First-principles data

compound & symmetry & functional & remark & result \\
\hline
ordered Sc$_{0.5}$Al$_{0.5}$N & P-6m2 & DFT-PBE & doubtful: it includes the strain energy of another functional's geometry & E$_f$ -1.38 eV/atom \\
YSc$_2$GaN$_4$ & R3m & PBEsol0 & - & computed largest gap near E$_F$ 2.174 eV; computed energy gap between occupied and unoccupied states 2.174 eV \\